Sr$_{3}$CaO$_{12}$ [C2], +3.6% shear strain between [010] and [001] / PBEsol / effective mass of electrons: 1.38 mₑ
C14 ZrMn$_{2}$, spins ferromagnetic / r²SCAN / density of states within about 0.4 eV of the Fermi energy: 1.096 states/eV per atom / spin polarization near the Fermi level: -28.81 % / maximum local spin moment: 2.775 μB
Sc$_{2}$BC$_{2}$ [I4/mmm] / MACE-MPA-0 (machine-learned potential) / lowest optical-branch frequency at the BZ center (negative for an imaginary mode): 201.3 cm⁻¹
PdPt$_{2}$Al [P4/mmm] / r²SCAN / lowest optical-branch frequency at the BZ center (negative for an imaginary mode): 94.30 cm⁻¹
Mg4HgSe5 [R-3m] / BLYP / effective mass of electrons: 0.28 mₑ
Mg$_{3}$CdPbO$_{6}$ [R3m], on the lattice of Mg3CdSnO6 / MS-B86bl / calculated VBM–CBM gap: 0.00 eV
Ta2BSe2 [R-3m] / r2SCAN-L / density of states within about 0.2 eV of the Fermi energy: 0.318 states/eV per atom
BaTeBr$_{6}$ [C2/m] / PET-MAD-S 1.6 (machine-learned potential) (remark: without LO-TO splitting) / highest-frequency Γ mode without LO–TO splitting: 187 cm⁻¹